Simulation summary

- intermetallic Co2PtNi2Al5 (I4mm): PBEsol net magnetization 0.01 μ_B/atom
- intermetallic DyPtPb (F-43m), in the DyAuPb lattice: r2SCAN net magnetization 1.69 μ_B/atom